DFT results

PBEsol gives PbZn3Se2Te2 (R3m) a directionally averaged hole effective mass (harmonic mean) of 0.374 m0.
vdW-DF-cx predicts that ZrGeSiN4 (Imma) (remark: doubtful: it includes the strain energy of another functional's geometry) has an enthalpy of formation of -0.74 eV atom⁻¹.
HSE06 gives CoAuIn3 (P3m1) (under 9 GPa pressure) a DOS within ~0.2 eV of EF of 0.241 states/eV per atom.
r²SCAN+SOC gives ScMgPt2Al (I-4m2) a DOS within ~0.2 eV of EF of 0.500 states/eV per atom.
LDA predicts that Y3O4I (P4/mmm) has an enthalpy of formation of -3.66 eV atom⁻¹.
r2SCAN predicts that In2Al2As3Sb (R3m) (+1% uniaxial strain along [1-100]) has an average transverse strain of -0.253 %.
r2SCAN gives Y2CoRu3P4 (C222) (+2% biaxial strain in the (001) plane) a DOS within ~0.2 eV of EF of 0.502 states/eV per atom, a strain energy of 12.62 meV atom⁻¹ and an average in-plane stress (tensile positive) of 6.301 GPa.
r2SCAN gives MgZnSn2As4 (I-4) (+2% biaxial strain in the (100) plane, other dimensions held) a strain energy of 8.127 meV atom⁻¹ and an average in-plane stress (tensile positive) of 2.353 GPa.